Compound & Space group & Method & Remark & Result \\
\hline
Nb₂InBaN₅ & P2₁, No. 4 & r²SCAN & - & mass density 5.32 g/cm3; decomposition energy ΔEd (compound minus competing phases) 99 meV/atom; cohesive energy per atom 5.44 eV/atom \\
Pd₃Se (1 1 2) surface & Cmcm, No. 63 & r²SCAN & - & WF 5.1 eV \\
Cu₂P₂O₇ & P1̄, No. 2 & r2SCAN+rVV10 & - & elastic modulus 88 GPa \\
V₄ZnS₈ & F4̄3m, No. 216 & r²SCAN & - & net magnetic moment μ 0.5 μB/atom \\
VCo₂O₅ & C2/m, No. 12 & r2SCAN+U & - & volume per atom 12 Å3/atom \\
MoZr₃N₅ & P2₁/m, No. 11 & HSE06 & - & net magnetic moment μ 0.0 μB/atom \\
W₄Na₂O₁₃ & P1̄, No. 2 & QSGW with the vertex & - & QP energy gap at the vertex-corrected QSGW level 5.88 eV; minimum direct band gap from QSGW with vertex corrections 5.92 eV \\
CdCu₂SiS₄ (0 0 1) surface & I4̄2m, No. 121 & r2SCAN+rVV10 & may be polar & γ_surf 1.5 J/m² \\